formula	method	remark	activation energy from the adsorbed reactant [eV]
elementary step CH3NC(CH)O* + * → CH3NC(C)O* + H* on Ru(10-11)	rev-vdW-DF2	this method missed its lab check	0.52
Mo(CH3)Cl3* dissociation into MoCl3* and CH3* on Mo(110)	r2SCAN+rVV10//rev-vdW-DF2	the same calculation in rev-vdW-DF2 missed its lab check; a bond is so stretched that an adsorbate may be little more than its pieces; further bonds break past the saddle; the top lies below the separated reactants or products	0.10